{"compound": "gaseous Ru(allyl)I(CO)⁺", "system": "doublet, cation of: (allyl)(carbonyl)iodoruthenium", "method": "ωB97X-D3(BJ)", "Hirshfeld spin population on the I atom": 0.27, "sum of Hirshfeld spin populations on C and O of the carbonyl ligand": 0.00}